At the HSE06 on r²SCAN+rVV10 geometries level, a 5-layer stack of WSe2 in AbA CaC BcB CaC AcA stacking (stacking notation starts at the bottom, capitals mark anions) (remark: not checked against measurements) shows a mean electrostatic potential at the atomic positions in layer 2 referenced to that in layer 1 (bottom layer counted first) of 51.9 mV, a mean electrostatic potential at the atomic positions in layer 3 referenced to that in layer 2 (bottom layer counted first) of 45.1 mV, a mean electrostatic potential at the atomic positions in layer 4 referenced to that in layer 3 (bottom layer counted first) of -44.5 mV and a mean electrostatic potential at the atomic positions in layer 5 referenced to that in layer 4 (bottom layer counted first) of -8.1 mV.
According to RPBE//rev-vdW-DF2, a (101) slab of orthorhombic Rh₂Si (Pnma) (outer planes as cut: Si/Si/Rh/Rh at depths of 0.0/1.0/1.3/1.5 Å, axes: 5.5 × 3.9 × 7.4 Å) (remark: not checked against measurements) has a γ_surf (at mid-range chemical potentials) of 1.91 J/m^2.
At the r²SCAN level, an isolated 0.84 nm thick (001) slab of orthorhombic nickel monosilicide (Pnma) (12-atomic-layer slab, Si-terminated on both sides, unrelaxed spacing of 0.59 Å to the subsurface Ni layer, ordered O adlayer of 5.9 atoms/nm² on the top surface) shows a DOS(EF) normalised by the number of atoms in the conductor of 0.359 states/(eV atom).
At the RPBE//rev-vdW-DF2 level, the loss of one O atom from adsorbed MoOCl₄ to the Mo(110) surface, leaving MoCl₄* and O*, at a silicon precoverage of 10.7 atoms per nm² (1.12 nm² of surface per periodic cell) (remark: the surface itself rearranges; an adsorbed state may be short-lived; it may split as it lands; a ligand has nearly left the adsorbed molecule) shows a forward barrier Ea,fwd, referenced to the adsorbed reactant of 0.59 eV.